Ti4TaC5 (I4/m) by r²SCAN => N_3d(EF) of Ti in states/(eV·Ti atom) 0.26, N_5d(EF) of Ta in states/(eV·Ta atom) 0.22, N_2p(EF) of C in states/(eV·C atom) 0.13
Sr3TeO6 (R-3) by r²SCAN+SOC => r2SCAN+SOC band gap 4.12 eV
CuSeO4·5H2O (P-1) by r²SCAN+rVV10 => V/N 9 Å3/atom
In5Br4Cl (R-3m) by r²SCAN+rVV10 => energy offset between the first and second valence bands 0.56 eV
Nb2Cr3Al (R-3m) by r²SCAN => interband contribution to ε2 at 3 eV 22, interband contribution to ε2 at 5 eV 11
Pt6Zn5Ge (Immm) by r²SCAN => per-atom electron population of the occupied Pt(5d) states 9.3, occupied Pt 5d band center relative to the Fermi level -3.64 eV, per-atom electron population of the occupied Zn(3d) states 10, occupied Zn 3d band center relative to the Fermi level -7.62 eV, per-atom electron population of the occupied Ge(4s) states 1.5, occupied Ge 4s band center relative to the Fermi level -10.22 eV
AuSbTe2 (R-3m) by r²SCAN+rVV10 => unscreened Drude plasma energy 6.58 eV, lowest of the three principal unscreened plasma energies 6.49 eV, energy of the lowest plasmon mode 16.10 eV, plasmonic figure of merit −ε′/ε″ at 633 nm 1.1, solar energy absorption of an opaque layer 21 %, daylight transmittance of a 10 nm film 11 %
Ba2Pt4Sb3As (P-4m2) by r²SCAN => ρλ along the worst axis 74.9 ×10⁻¹⁶ Ω m²
Mg2Ag3Sn2 (Immm) by r²SCAN => N_4d(EF) of Ag in states/(eV·Ag atom) 0.049, N_5s(EF) of Sn in states/(eV·Sn atom) 0.060, N_5p(EF) of Sn in states/(eV·Sn atom) 0.56
EuAt2 (P-3m1) by r²SCAN+rVV10 shifted to the HSE06 gap => photon energy at which the direct absorption coefficient reaches 1 μm⁻¹ 3.00 eV, theoretical absorption threshold measured from the band-gap energy 0.01 eV, photon energy at which the direct absorption coefficient reaches 10 μm⁻¹ 3.04 eV, α at 589 nm (direct transitions only) 0.00 per μm, η_max of an ideal 0.5 μm thick solar cell (direct transitions only) 4.6 %
InTiVBr6 (C2) by r²SCAN+U+rVV10 => per-atom electron population of the occupied In(5s) states 1.9, barycentre of the filled part of the In 5s band referenced to the valence band edge Ev -2.79 eV, per-atom electron population of the occupied In(5p) states 0.8, per-atom electron population of the occupied Ti(3d) states 2.5, barycentre of the filled part of the Ti 3d band referenced to the valence band edge Ev -2.62 eV, per-atom electron population of the occupied V(3d) states 3.7
NH4In(C2O4)2·2H2O (P6222) by HSE06 => theoretical smallest direct gap 5.37 eV, theoretical fundamental gap including spin–orbit effects 5.34 eV